Calculations on Tb7Al (Fm-3m, cubic) with DFT-r2SCAN yield a volume per atom of 29.8 Å^3/atom.
With Meep, on r2SCAN+U with the gap of HSE06, we obtain for Cu2TaNbO6 (C2/m, monoclinic) a wire grid polarizer contrast ratio at 193 nm of 34.6 dB and a wire-grid transmittance T at λ = 193 nm of 27 %.